r2SCAN+U run on ludwigite-type Ni₂CrO₂(BO₃) finished: magnetic moment = 0.00 μB per atom
r2SCAN run on monoclinic AuTa₃O₈ [P2₁/c] finished: magnetic moment = 0.00 μB per atom
r2SCAN run on orthorhombic Ni₇Pt₃ [Pmm2] finished: magnetic moment = 0.66 μB per atom
r2SCAN run on orthorhombic Y₃AgN [Imma] finished: magnetic moment = 0.00 μB per atom
r2SCAN run on trigonal Fe₅Co [P3̄m1] finished: magnetic moment = 2.50 μB per atom
r2SCAN run on monoclinic BiCd₄O(BO₃)₃ [Cm] finished: magnetic moment = 0.00 μB per atom
r2SCAN+rVV10 run on InSnO2 [R-3m] finished: magnetic moment = 0.00 μB per atom
r2SCAN run on hexagonal La₂Rh₄P₃ [P6̄2m] finished: magnetic moment = 0.00 μB per atom
LDA run on orthorhombic Sc₄BiS₂ [Pnma] finished: magnetic moment = 0.00 μB per atom
r2SCAN run on cubic PaOsAl₂ [Fm3̄m] finished: magnetic moment = 0.00 μB per atom
r2SCAN+rVV10 run on rhombohedral Na₄Al₃Si₃O₁₂(OH) [R3c] finished: magnetic moment = 0.00 μB per atom
r2SCAN+rVV10 run on monoclinic BaMgIn₁₁ [C2/m] finished: magnetic moment = 0.00 μB per atom